{"compound": "hexagonal MoReS4", "space_group": "P-6m2", "method": "r²SCAN", "density of states within about 0.2 eV of the Fermi energy [states/eV per atom]": 0.396, "spin polarisation in the vicinity of the Fermi level [%]": 58.84, "highest spin magnetic moment among all atomic sites [Bohr magnetons]": 0.673}
{"compound": "RhCo", "space_group": "P-6m2", "system": "+2% biaxial strain in the (0001) plane", "method": "MS2", "density of states within about 0.2 eV of the Fermi energy [states/eV per atom]": 0.939, "average electron speed at the Fermi level [10⁵ m/s]": 3.807, "spin polarisation in the vicinity of the Fermi level [%]": -43.39, "highest spin magnetic moment among all atomic sites [Bohr magnetons]": 2.130}
{"compound": "zinc-blende NbN", "method": "revTPSS", "density of states within about 0.2 eV of the Fermi energy [states/eV per atom]": 0.708, "average electron speed at the Fermi level [10⁵ m/s]": 3.595, "energy relative to the rock-salt phase [meV/atom]": 366.0}
{"compound": "tetragonal Mn2Al2PbSn", "space_group": "P4mm", "method": "MS2", "density of states within about 0.2 eV of the Fermi energy [states/eV per atom]": 0.317, "spin polarisation in the vicinity of the Fermi level [%]": -54.13, "highest spin magnetic moment among all atomic sites [Bohr magnetons]": 1.854}
{"compound": "orthorhombic HfWSi4", "space_group": "Amm2", "method": "PW91", "density of states within about 0.2 eV of the Fermi energy [states/eV per atom]": 0.456}
{"compound": "monoclinic RbYAl8", "space_group": "C2/m", "system": "+1% biaxial strain in the (010) plane", "method": "LDA", "remark": "doubtful", "density of states within about 0.2 eV of the Fermi energy [states/eV per atom]": 0.284}
{"compound": "SnGe", "space_group": "P63mc", "system": "+2.4% uniaxial strain along [0001], other dimensions held", "method": "PBEsol", "density of states within about 0.2 eV of the Fermi energy [states/eV per atom]": 0.060}
{"compound": "cubic AlSb", "space_group": "Pm-3m", "method": "PW91", "density of states within about 0.2 eV of the Fermi energy [states/eV per atom]": 0.510}
{"compound": "trigonal AgNiSb2", "space_group": "P-3m1", "method": "PBEsol", "density of states within about 0.2 eV of the Fermi energy [states/eV per atom]": 0.378, "average electron speed at the Fermi level [10⁵ m/s]": 7.086}
{"compound": "tetragonal Si3CGe2", "space_group": "I-4m2", "method": "r2SCAN+rVV10", "remark": "doubtful", "density of states within about 0.2 eV of the Fermi energy [states/eV per atom]": 0.044}
{"compound": "tetragonal ThRu2Ge2", "space_group": "I4/mmm", "system": "-0.8% uniaxial strain along [110]", "method": "r2SCAN+rVV10", "density of states within about 0.2 eV of the Fermi energy [states/eV per atom]": 0.443}
{"compound": "tetragonal NiCuAl2", "space_group": "P4mm", "system": "on the lattice of PtCuAl2", "method": "revTPSS", "density of states within about 0.2 eV of the Fermi energy [states/eV per atom]": 0.453, "average electron speed at the Fermi level [10⁵ m/s]": 6.462}
{"compound": "cubic Cu3GaN", "space_group": "Pm-3m", "method": "PBE", "density of states within about 0.2 eV of the Fermi energy [states/eV per atom]": 0.378}
{"compound": "orthorhombic RhCu3", "space_group": "Cmme", "system": "at 6 GPa", "method": "PBEsol", "density of states within about 0.2 eV of the Fermi energy [states/eV per atom]": 0.698}
{"compound": "trigonal MoSiC2", "space_group": "P3m1", "system": "-1.5% uniaxial strain along [0001]", "method": "PBEsol", "density of states within about 0.2 eV of the Fermi energy [states/eV per atom]": 0.323, "average electron speed at the Fermi level [10⁵ m/s]": 3.411, "total energy per atom referenced to zero strain [meV/atom]": 3.224, "tension-positive uniaxial stress [GPa]": -5.909}
{"compound": "B2 IrAl", "space_group": "Pm-3m", "method": "LAK", "remark": "doubtful", "density of states within about 0.2 eV of the Fermi energy [states/eV per atom]": 0.219}